Calculated properties

formula; system; functional; remark; result
zinc substituting for silicon near the interface of amorphous SiO2 on amorphous InGaZnO4; a-SiO2 side, 2.1 Å from interface 2, site with 4 O nearest neighbors; HSE06; "one site in one model; this method missed its lab check"; A_iso(17O) of the atom with the highest spin population, q = -1 -86.4 MHz
Al_Ga with added F near the a-HfO2/a-InGaZnO4 interface; 2.9 Å into the a-InGaZnO4 from interface 1; HSE06; "one site in one model; this method missed its lab check"; A_iso(17O) of the atom with the highest spin population, q = 0 -41.3 MHz